Computed values

Crystal, System, Method, Remark, Solution energy (taking up rutile SnO2 and NH3 and giving off β-Ga2O3 and H2O) [eV per Sn], Magnitude of the dopant-induced change in the vacuum potential step across the slab [eV]
"freestanding Ga2O3 membrane with (100) faces and 6 cation layers, taken from the β polymorph (C2/m)", "indexed on a 12.2 × 3.0 × 5.8 Å cell, 2×1 cell, bare, doped with 1 Sn for Ga and 1 N for O per 35 Å² cell, dopants in the middle layers", r2SCAN on r2SCAN+rVV10 geometries, not checked against measurements, 1.901, 0.17